Simulation summary

WC gives orthorhombic Pb4Si4Ge5C3 (#44) (remark: doubtful: it includes the strain energy of another functional's geometry) an energy of mixing from PbSiGe2 and PbSiC2 in the Amm2 structure of 84.25 meV/atom.
PBEsol gives orthorhombic Pb4Si4Ge3C5 (#44) (remark: doubtful: the cell and its end members may not have kept one structure) an energy of mixing from PbSiGe2 and PbSiC2 in the Amm2 structure of 64.60 meV/atom.